compound; system; method; thermochemical onset at 0 K [eV]
the gas-phase dissociative ionization e⁻ + i-C3F7I → CF3CICF3 + F⁺ + 2 e⁻; parent molecule: heptafluoro-2-iodopropane; r²SCAN-D4//ωB97X-D3(BJ); 21.80